Q: What does ωB97M-V/SMD//B3LYP-D4 give for the aqueous cleavage of the Si-Si bond of SiF₂-Si on an edge of a ten-atom silicon cage capped with H, as on a (100) face (a cluster model of silicon), by HF with H₃O⁺ (explicit solvation by 3 extra waters, 1 molar etchant in preassociated form, associative channel) (remark: this method missed its lab check; no saddle was found, so a constrained structure stands in for it)?
A: The electronic energy of the second transition state relative to the separated reactants (Si-Si breaks) is 20.6 kJ/mol.

Q: What does ωB97M-V/SMD//B3LYP-D4 give for Si–Si bond scission in SiF₃-SiH₃ (Si cluster model) by aqueous F⁻ in the presence of NH₄⁺ (explicit solvation by 3 extra waters, 1 molar etchant in preassociated form, associative channel) (remark: this method missed its lab check)?
A: The electronic energy of the reactant complex relative to the separated reactants is -32.5 kJ/mol, the electronic energy of the first intermediate relative to the separated reactants (adduct) is -87.4 kJ/mol, the electronic energy of the second transition state relative to the separated reactants (Si-O forms) is -72.4 kJ/mol, the electronic energy of the second intermediate relative to the separated reactants (adduct) is -78.5 kJ/mol, the electronic energy of the third transition state relative to the separated reactants (Si-Si breaks) is -9.1 kJ/mol and the electronic energy of the third intermediate relative to the separated reactants (with the bond broken and a new group on the center) is -16.5 kJ/mol.